DFT results

DFT-LDA predicts that orthorhombic PdPtCoMn (Pmmm) (cell parameters taken from MnCoPtNi) has a net spin moment of 1.2 Bohr magnetons per atom. DFT (PBE) gives cubic Hg2ScAu (Fm-3m) a calculated density of 13.08 g/cm³, a mean nearest-neighbour distance of 2.982 angstrom, a lattice parameter a of 6.887 angstrom and a ⟨d⟩ from the Hg site to its 8 NNs of 2.982 angstrom. DFT (PBEsol) gives Nb3ZrO8 (Cmmm) a formation enthalpy of -2.7 eV atom⁻¹. rev-vdW-DF2 predicts that monoclinic WSTe (Pm) has a calculated density of 8.680 g/cm³, a mean nearest-neighbour distance of 2.523 angstrom, a lattice parameter a of 5.766 angstrom, a b lattice parameter of 3.347 angstrom, a unit-cell edge length c of 13.62 angstrom and an angle between the a and c axes of the conventional cell of 90.09 °. PET-OMAD-S (machine-learned potential) gives hexagonal ordered CuSe0.5Te0.5 (P-6m2) (ε_[0001] = -0.8%, uniaxial) (remark: without LO-TO splitting) a highest phonon wavenumber at q = 0 (without LO–TO splitting) of 190 cm^-1. MACE-MPA-0 (machine-learned potential) gives orthorhombic MoW4V3Zr2 (Cmm2) (ε_[010] = +3%, uniaxial) a volume per atom of 17 Å³/atom. r²SCAN+rVV10 predicts that In2AlAs2Sb (Imm2) has a volume per atom of 28 Å³/atom. DFT (PBE) gives monoclinic ordered NbAs0.25P0.75 (Cm) a formation enthalpy of -0.9 eV atom⁻¹. WC gives SnSi2 (Imma) (+3% shear strain between [100] and [001]) a calculated bandgap of 0.0 eV. SevenNet-l3i5 (machine-learned potential) predicts that rhombohedral BeK4P2 (R-3m) has a lowest ω_opt(Γ) (< 0 if imaginary) of 58.37 cm^-1. DFT (PBE) gives NiPdPt2Co4O8 (C2/m) a N(E) within ~0.4 eV of EF of 0.368 states/eV per atom and a near-EF spin polarization of -1.59 %. rigid-ion Morse (force field) gives trigonal ordered Ge0.25Si0.75O2 (P321) (P321 configuration, 12% heteroatomic pairs) an energy relative to the P3 ordering of 1.383 meV/atom.